First-principles data

[SevenNet-0 (machine-learned potential)] ordered Hf₀.₂₅Zr₀.₅Ti₀.₂₅S₂, 2D slab: mixing enthalpy ΔH_mix with respect to Hf₃TiS₈ and Zr₃TiS₈ in the same 2D structure = 0.252 meV/atom